Simulation summary

GeSiCSn [Pmm2], B substituting for C (next to 4 Sn), 1 in 8 by r2SCAN meta-GGA -> length of lattice vector a 3.615 Å, unit-cell parameter b 3.776 Å, lattice constant c 10.82 Å, mean dopant-site bond length (CN = 4) 2.235 Å, relative variation of the volume per atom 0.329 %
MgZn2O3 [P-3m1], (11-20) surface, 6.0 Å film by OFR2 -> valence band maximum below the vacuum level 4.91 eV
Al₃Pt₂ [#164], Na incorporated on the Pt sublattice, 1 of 18 replaced by DFT-LDA (remark: doubtful: it includes the strain energy of another functional's geometry) -> ΔE_sub 4.20 eV
chalcopyrite AgGaS₂ [#122], Ge incorporated on the S sublattice, 1 of 16 replaced by r2SCAN meta-GGA -> length of lattice vector a 5.745 Å, mean dopant-site bond length (CN = 4) 2.482 Å, relative variation of the volume per atom 0.783 %
Ba2AuInO4 [P4/mmm], neutral In-on-Au antisite, 32-atom cell by r2SCAN meta-GGA -> average outward displacement of the defect's nearest neighbors 0.116 Å, largest displacement magnitude among host-lattice atoms 0.116 Å
Pb3SnSe4 [C2/m], (010) surface, 8.6 Å film by DFT-LDA -> valence band maximum below the vacuum level 4.74 eV
MgS₈Ti₄ [#166], Cl incorporated on the S sublattice (3-fold site), 1 of 32 replaced by DFT (PBEsol) -> ΔE_sub -0.74 eV
(101) B₂Hf₂Mn surface [#127], 7.3-Å-thick slab by DFT (PBEsol) -> magnetic moment per atom 0.26 μB/atom
B-type O₃Y₂, Au incorporated on the Y sublattice (site 1 of 3), x_Au = 8.33% by MVS (remark: doubtful: the cells may differ in a second way, such as a distortion that only some of them made, so their differences needn't come from the stated change) -> calculated maximum bandgap in the neighbourhood of the Fermi energy 2.327 eV, calculated highest occupied to lowest unoccupied eigenvalue gap 2.327 eV [lab value: undoped O3Y2 (Ia-3): band gap = 5.6 eV (approximate value)]
(11-20) C₄Hf₂NbTi surface [#160], 8.0-Å-thick slab by DFT (PBEsol) -> electron work function 3.74 eV
Cu₂O₃ [#65], Cd incorporated on the Cu sublattice (site 2 of 3), 1 of 12 replaced by HSE06 hybrid DFT -> net spin magnetization integrated over the cell 3.128 Bohr magnetons, largest single-site spin moment (m_max) 0.506 Bohr magnetons
(100) Ag₄Al surface [#87], 9.5-Å-thick slab by TASK -> electron work function 3.45 eV
Al₄C₄Nb₇Ti [#156], Mo incorporated on the Nb sublattice (site 3 of 7), x_Mo = 14.3% by HSE06 hybrid DFT -> electronic DOS in a window of about ±0.4 eV centered on the Fermi energy 0.315 states/eV per atom
(0001) Fe₆Ge₄Mg surface [#166], 13.0-Å-thick slab by SevenNet-l3i5 (machine-learned potential) -> E_surf 1.34 J m-2
Cd5HgSeTe5 [P3m1], neutral Te interstitial, 36-atom cell by HSE06 hybrid DFT -> calculated maximum bandgap in the neighbourhood of the Fermi energy 1.050 eV, calculated highest occupied to lowest unoccupied eigenvalue gap 1.050 eV
Y2C3N6 [C2/m] by HSE06 hybrid DFT -> ΔH_f -0.85 eV/atom
AgAuO₄Sr₂ [#12] by HSE06 hybrid DFT -> calculated maximum bandgap in the neighbourhood of the Fermi energy 2.581 eV, calculated highest occupied to lowest unoccupied eigenvalue gap 2.581 eV
Ir₃NiSi₂ [#115], Ge incorporated on the Si sublattice, 1 of 8 replaced by r2SCAN+SOC (remark: doubtful: it includes the strain energy of another functional's geometry) -> ΔE_sub 1.36 eV
Ga8N7P [Cm], neutral Ga vacancy (site 5 of 6), 32-atom cell, from the pure elements by r2SCAN+D3(BJ) -> energy of formation 6.55 eV
ordered Hf₀.₅Ti₀.₅S₂ [#74] by DFT (PBEsol) -> bulk modulus 48 GPa
Zr2Ti2C3 [C2/m], (010) surface, 8.1 Å film by HSE06 hybrid DFT -> calculated energy band gap 0.00 eV
Fe₃Ge [#225], Ni incorporated on the Fe sublattice (next to 4 Fe and 4 Ge), 1 of 24 replaced by PBEsol+DMFT -> largest lasting magnetic moment of any d shell in the paramagnetic regime 2.426 Bohr magnetons, maximum equal-time d-shell moment 2.661 Bohr magnetons
ordered PtS₀.₅Se₁.₅ [#11], two-dimensional crystal, number of layers: 2 by r2SCAN+SOC -> CBM depth below vacuum 4.64 eV
In₂SSe₂, Te incorporated on the Se sublattice (site 1 of 2) in a sheet, 1 of 8 replaced by DFT-LDA -> valence band maximum below the vacuum level 5.98 eV
(101) Co₄Fe₅Ni surface [#83], 10.3-Å-thick slab by r2SCAN meta-GGA -> average nearest-neighbor distance 2.384 Å, z_max − z_min of the slab's atomic positions 9.609 Å, separation of the closest pair of atoms 2.280 Å
(001) Cu₄MgP₂ surface [#136], 9.3-Å-thick slab by r2SCAN meta-GGA -> electron work function 4.87 eV
PtS₄Sn [#156], neutral S-on-Pt antisite defect, supercell size: 24 atoms by PBE0@PBE (remark: doubtful) -> calculated maximum bandgap in the neighbourhood of the Fermi energy 1.356 eV, calculated highest occupied to lowest unoccupied eigenvalue gap 1.356 eV
(100) F₂O₃Sr₂Ti surface [#129], 3.8-Å-thick slab by r2SCAN meta-GGA -> CBM depth below vacuum 2.02 eV
Li2SeI6 [R-3], sheet, 1 layer by PBEsol+D3(BJ) (remark: doubtful: it includes the strain energy of another functional's geometry) -> ΔH_f -0.93 eV/atom
BW₂ [#140], Bi incorporated on the W sublattice, 1 of 16 replaced by DFT-LDA -> electronic DOS in a window of about ±0.4 eV centered on the Fermi energy 0.520 states/eV per atom
(001) scheelite-type AsO₄Pr surface, 11.5-Å-thick slab by PBEsol+SOC -> magnetic moment per atom 0.32 μB/atom
Mg₃Pt₇, (100) slab, thickness ≈ 14 Å, indexed as {110} in the underlying cubic cell by MS1 -> electronic DOS in a window of about ±0.2 eV centered on the Fermi energy 0.640 states/eV per atom